Formula  System  Theory  Remark  Energy change on moving the solute from its most stable bulk Ru site to the most stable segregation site (negative if bound) [eV]
P at the (10-13)[1-210] symmetric tilt grain boundary in hcp Ru  segregant areal density 1.5 nm^-2  r²SCAN  this method missed its lab check  -1.11